Calculations on Sr2NiRuO6 in Fm-3m with r2SCAN meta-GGA yield a calculated density of 6.06 g/cm^3, an energy of cohesion of 5.16 eV per atom and a density of states at the Fermi energy of 0.535 per eV per atom.